DFT results

the gas-phase dissociative ionization e⁻ + GaCl2(dmp) → GaCl(dmp)⁺ + Cl + 2 e⁻ (dmp: 3-dimethylaminopropyl) was studied in r²SCAN-D4//ωB97X-D3(BJ) (remark: not checked against measurements), where its thermochemical threshold E<sub>th</sub>(0 K) equals 10.24 eV.
Within r²SCAN+rVV10, the etch step (*Ge)2(*SiCl)SiCl + Cl(g) → (*Ge)2SiCl2 + *SiCl• (Cl• breaking the Si-Si dimer bond; Ge in place of two of the site's Si neighbours) on Cl-terminated Si(100)-(2×1), one Cl per dimer atom (lateral cell area of 1.18 nm²) (remark: its electronic state is in doubt; other bonds change too; the etchant has already bound at the start; the saddle may be that of another motion; without the halogen atom's spin-orbit coupling) is found to have a zero-point contribution to the energy of the transition state above the separated reactants of 0.01 eV.